DFT results

Task: estimate the HSE06 on r²SCAN geometries result for the 30° Shockley partial dislocation in ZnSe (zinc selenide) [No. 216] (Burgers vector 1/6⟨112⟩, line along ⟨110⟩, glide plane (111), core structure: glide set, unreconstructed, dipole array with cores 19 Å apart) (remark: this method missed its lab check).
Answer: highest occupied level relative to the bulk VBM, over both cores (bulk band gap 2.42 eV) 0.80 eV and lowest unoccupied level relative to the bulk VBM (over both cores, bulk band gap 2.42 eV) 2.31 eV